Simulation summary

Compound; Symmetry; System; Functional; Average nearest-neighbor outward relaxation at the defect site [Å]; Maximum host-atom displacement [Å]
ordered W0.5Mo0.5N; Cm, No. 8; neutral molybdenum vacancy defect (Vac_Mo) (site 2 of 2), 24-atom simulation cell; DFT (PBEsol); 0.026; 0.106